DFT results

| formula | space group | system | functional | remark | formation energy [eV] |
|---|---|---|---|---|---|
| Bi2Sb2Se3Te3 | Cm, no. 8 | neutral O interstitial defect (O_i), pure-element reservoirs, 30-atom supercell | PBE+D3 | doubtful: it includes the strain energy of another functional's geometry | -0.26 |
| V2FePd | P4/mmm | neutral V-on-Fe antisite, 32-atom cell, from the pure elements | TPSS | doubtful: it includes the strain energy of another functional's geometry | 0.46 |